With hybrid DFT (HSE06), we obtain for a neutral Cu interstitial in LaCrF6 [Fm-3m] (32-atom cell) (remark: doubtful: two programs disagree under PBEsol) a calculated width of the largest electronic gap close to E<sub>F</sub> of 1.908 eV, a calculated HOMO-LUMO energy gap ΔE<sub>HL</sub> of 1.622 eV and a net spin magnetisation per cell of 13 μ_B.
With DFT (PBEsol), we obtain for rhombohedral LiScTi<sub>2</sub>O<sub>6</sub> [R3] a calculated width of the largest electronic gap close to E<sub>F</sub> of 3.291 eV and a calculated HOMO-LUMO energy gap ΔE<sub>HL</sub> of 3.291 eV.